First-principles data

Within r2SCAN+D4, orthorhombic ordered Ga0.2Al0.8Sb (No. 44) (remark: doubtful: it includes the strain energy of another functional's geometry) is found to have an E_form of -0.23 eV/atom.

Within r2SCAN, rhombohedral ordered InAl0.5Ga0.5O3 (No. 146) (remark: doubtful: it includes the strain energy of another functional's geometry) is found to have an E_form of -2.18 eV/atom.

Zn(Ga) in tetragonal CuCd2GaSe4 (No. 121) (1 in 4) was studied in PBE, where its substitution energy E_sub equals 0.47 eV.

Within PBE+D3, neutral S(Sn) (next to 6 S) in trigonal ordered SnS1.5Te0.5 (No. 156) (24-atom cell, from the pure elements) is found to have a defect formation enthalpy ΔHf of 2.59 eV.

the trigonal Ga2AlAs3 (11-20) surface (No. 156) (4.1 Å film) was studied in LDA, where its theoretical Eg (direct) equals 1.800 eV.

IrPtGeSi (Pmc21) was studied in MACE-MPA-0 (machine-learned potential), where its E_form equals -0.54 eV/atom.

the NiAs-type chromium monoantimonide (11-20) surface (4.0 Å film) was studied in revPBE, where its net magnetic moment μ equals 1.50 μ_B/atom.

Within r2SCAN, the trigonal In3NPSb (11-20) surface (No. 156) (6.1 Å film) is found to have an electron affinity of 4.52 eV.

the C11b moly disilicide (001) surface (3.9 Å film) was studied in rVV10 (remark: doubtful: it includes the strain energy of another functional's geometry), where its surface energy equals 2.32 J/m2.

the monoclinic ordered Hf0.5Ti0.5GeSi (100) surface (No. 5) (6.5 Å film) was studied in PBEsol, where its near-Fermi-level density of states (DOS, window half-width ≈ 0.2 eV) equals 0.575 states/eV per atom.

rhombohedral PbCdSSe (No. 160) was studied in PET-OMAD-S (machine-learned potential), where its lowest zone-center optical phonon frequency (negative if imaginary) equals 64.97 cm⁻¹.

An isolated sheet of tungsten telluride was studied in r2SCAN+SOC, where its work function equals 4.44 eV.

Ru(Co) (site 1 of 5) in trigonal TiTa2Co9 (No. 156) (11.1% Ru) was studied in r2SCAN+rVV10, where its near-Fermi-level density of states (DOS, window half-width ≈ 0.4 eV) equals 1.162 states/eV per atom, its spin polarization near EF equals -27.97 %, its total spin moment ms of the cell equals 10.61 Bohr magnetons and its largest local magnetic moment (spin contribution) equals 1.891 Bohr magnetons.

Within PBEsol, a (11-20) film of CoAg (about 8 Å thick, with Cu for the outermost Ag) is found to have a mean distance to the closest neighbouring atom of 2.367 Å, a separation of the outermost nuclei along the surface normal of 6.427 Å and a nearest-neighbour distance from a substitution site to the rest of the slab of 2.490 Å.

rhombohedral ordered Ga0.5Al0.5P0.5Sb0.5 (No. 160) was studied in PBE, where its lattice constant a equals 4.133 Å, its c equals 20.38 Å, its density equals 4.121 g/cm3, its mean distance to the closest neighbouring atom equals 2.467 Å and its min. internuclear distance equals 2.393 Å.

monoclinic ordered InAs0.5P0.5 (No. 8) was studied in PBE, where its E_form equals -0.24 eV/atom.